| crystal | system | theory | remark | 298 K reaction enthalpy [kJ mol⁻¹] |
|---|---|---|---|---|
| gas-phase abstraction MoO2(acac)2 + CH3 → MoO2(CH3C(O)CHC(CH2)O)(acac) + CH4 | acac: acetylacetonate | PW6B95-D3(BJ)//ωB97X-D3(BJ) | the same calculation in ωB97M-V missed its lab check on transition metals' reaction enthalpies | -57.8 |